Simulation summary

| Formula | Space group | System | Theory | Result |
|---|---|---|---|---|
| Ga2AlBAs4 | #8 | neutral copper interstitial (Cu_i), 48-atom supercell, elemental reference states | MACE-MPA-0 (machine-learned potential) | E_form 0.88 eV |
| Pd5Ni | P4/mmm | - | r²SCAN | net magnetic moment μ 0.46 μ_B/atom |